Computed values

Task: estimate the HSE06 result for a vacancy of B beside an adatom of H in free-standing monolayer h-BN (remark: such sites, shapes and spins missed their lab check).
Answer: d(H–N) to the nearest neighbour at q = 0 1.01 Å, Bader charge of the H atom in charge state 0 0.42 e, total magnetic moment (spin only) in charge state -1 1 μB, d(H–N) to the nearest neighbour at q = -1 1.02 Å, Bader charge of the H atom in charge state -1 0.50 e and total magnetic moment (spin only) in charge state -2 0.0 μB